[rev-vdW-DF2] the reaction MoO(C2H4)F3* → MoOF3* + C2H4* on Mo(110): TS Mo···C distance (bond cleavage) = 2.54 Å, imaginary frequency of the transition state (magnitude, rigid slab) = 60 cm⁻¹, net atomic Bader charges summed over the adsorbate in the transition state = -2.26 e, ΔE_ZPE‡ for the forward reaction = -0.03 eV